Calculated properties

## one Cu atom on substrate-free monolayer 1H-WSe2 with a W-centred vacancy complex that includes all six Se neighbours, three from each face, adsorbed state, 74-atom supercell of the sheet
HSE06+rVV10 on r2SCAN+rVV10 geometries results
highest filled level relative to the vacuum (on the atom's side): -5.49 eV
lowest empty level relative to the vacuum (on the atom's side): -5.06 eV

## one potassium atom on free-standing monolayer 1H-WSe2 with a vacancy of one tungsten and three of its selenium neighbours (cut from the upper face), adsorbed from above, 77-atom sheet supercell
HSE06+rVV10 on r2SCAN+rVV10 geometries results
highest filled level relative to the vacuum (on the atom's side): -4.57 eV
lowest empty level relative to the vacuum (on the atom's side): -3.80 eV